DFT results

a-InGaZnO4 obtained at a quenching rate of 3 K ps⁻¹, O atom (of a hydroxyl; neighbours Ga at 1.88 Å (which has 4 O), Zn at 2.09 Å (4 O), Zn at 2.39 Å (4 O); H at 0.974 Å; 0.97 Å from the defect) at interstitial H (charge +1; as a hydroxyl; nearest metals Zn at 2.6 Å, Ga at 2.6 Å, Zn at 2.7 Å, In at 2.8 Å and In at 3.2 Å)
functional: LAK with a full core hole on r2SCAN geometries
remark: such values missed their lab check; a learned potential made the glass; includes a lasting rearrangement of the glass
defect-induced shift of the same atom's O K-edge onset: 1.80 eV
shift of the intensity-weighted mean energy of the O K-edge absorption vs. the same atom with the defect absent: 0.80 eV

amorphous In-Ga-Zn oxide (In:Ga:Zn = 2:3:1), O atom (of a hydroxyl; neighbours Ga at 1.97 Å (which has 5 O), Ga at 1.97 Å (5 O); H at 0.974 Å; 0.97 Å from the defect) at interstitial H (charge +1; as a hydroxyl; nearest metals Ga at 2.4 Å, Ga at 2.5 Å, Ga at 2.9 Å, Ga at 2.9 Å and In at 3.4 Å)
functional: r2SCAN with half a core hole
remark: such values missed their lab check; a learned potential made the glass
defect-induced shift of the same atom's O K-edge onset: 1.81 eV
shift of the intensity-weighted mean energy of the O K-edge absorption vs. the same atom with the defect absent: 1.19 eV

amorphous GaZnO_x (Ga/Zn = 1/1), O atom (neighbours Ga at 1.85 Å (which has 4 O), Ga at 1.89 Å (4 O), Ga at 1.98 Å (3 O); 3.07 Å from the defect) at an O vacancy (charge 0; the missing O was bonded to 1 Ga and 3 Zn; nearest metals Zn at 1.6 Å, Ga at 1.6 Å, Zn at 1.8 Å, Ga at 3.0 Å and Zn at 3.0 Å)
functional: r2SCAN with a full core hole
remark: such values missed their lab check; a learned potential made the glass
defect-induced shift of the same atom's O K-edge onset: -0.40 eV
shift of the intensity-weighted mean energy of the O K-edge absorption vs. the same atom with the defect absent: 0.03 eV